Simulation summary

compound	symmetry	system	functional	electron work function [eV]
BaRh2B2	I4/mmm	(001) surface	r²SCAN+rVV10	2.22
Th2RhC2	I4/mmm	(110) surface	r2SCAN	3.21
orthorhombic LuHfPt₂ intermetallic	Pmmn	(001) surface	r²SCAN+rVV10	3.58
FeSi-type OsSi	P213	(100) surface	r2SCAN	4.81
orthorhombic Sc₃FeC₄ (scandium iron carbide)	Immm	(001) surface, non-spin-polarized	r2SCAN	2.20
YPd2Sn	Fm-3m	(111) surface	r2SCAN	4.49
cubic LiAlSi (lithium aluminum silicide)	F4̄3m	(110) surface	r²SCAN+rVV10	3.95
PtBe2	Fd-3m	(110) surface	PBE	4.72
BaNiSn	Pnma	(101) surface, no spin	r2SCAN	1.83
tetragonal BaScSi (barium scandium silicide)	P4/nmm	(001) surface	PBE	1.96
orthorhombic BaMgPt intermetallic	Pnma	(001) surface	r2SCAN	2.15
tetragonal Y₂MgGa₂ intermetallic	P4/mbm	(201) surface	PBE	3.71